{"formula": "LaZnPO", "sg": "P4/nmm", "case": "(101) surface, ending in P over ZnO, from the bulk band edges", "xc": "DFT (r2SCAN)", "electron affinity [eV]": 3.82}
{"formula": "ordered Sr0.5Ca0.5CuAs", "sg": "#164", "case": "(0001) face, outermost layer a half-occupied layer of Sr, subsurface CuAs, from the bulk band edges", "xc": "hybrid DFT (HSE06)", "remark": "The ionisation energy lies outside the usual range, so it may be wrong", "electron affinity [eV]": 1.17}
{"formula": "Sr3CaMnO6", "sg": "#167", "case": "(10-11) face, outermost layer Sr, subsurface O, from the bulk band edges", "xc": "r2SCAN+U", "electron affinity [eV]": 1.70}
{"formula": "Pr2SiO4(CN2)", "sg": "#2", "case": "(100) face, outermost layer N, subsurface Pr, from the bulk band edges", "xc": "hybrid DFT (HSE06)", "remark": "4f levels left out", "electron affinity [eV]": 0.70}
{"formula": "Ag2ScGaSe4", "sg": "I-4", "case": "(101) surface, ending in Se over Ga, from the bulk band edges", "xc": "hybrid DFT (HSE06)", "electron affinity [eV]": 4.16}
{"formula": "CrF3", "sg": "R-3c", "case": "(11-20) surface, ending in 2 F over F, from the bulk band edges", "xc": "hybrid DFT (HSE06)", "electron affinity [eV]": 4.91}
{"formula": "Ti2Pt2GaBi", "sg": "#122", "case": "(101) face, outermost layer TiBi, subsurface Pt, from the bulk band edges", "xc": "DFT (r2SCAN)", "electron affinity [eV]": 3.52}
{"formula": "Sr4Te3Se", "sg": "P2/c", "case": "(121) surface, ending in Sr4Te3Se over Sr4Te3Se, from the bulk band edges", "xc": "hybrid DFT (HSE06)", "electron affinity [eV]": 2.35}